crystal, system, theory, remark, log10 of the ratio of the uptake rate on W(110) to that on Si3N4 at 250 °C, log10 of the ratio of the uptake rate on W(110) to that on Si3N4 at 400 °C
bare W(110) versus amorphous Si3N4 with surface densities of 4.3 nm⁻² NH2 and 4.3 nm⁻² NH, "initial uptake of MoCl5 after the inhibitor 1,3-diisopropylimidazol-2-ylidene (100 Pa; a layer with a one-molecule gap in each cell wherever it stays), precursor pressure of 10 Pa", transition-state theory on rev-vdW-DF2//r2SCAN+rVV10 (no better than guessing on published processes), "this method missed its lab check on sticking probabilities; first steps on ideal surfaces, not a film's selectivity; one patch of a glass that a learned potential made; the slab has a lower form; this approach missed its lab check on selectivity; uptake on Si3N4 may be too high; uptake on W(110) is rough", 0.0, 0.5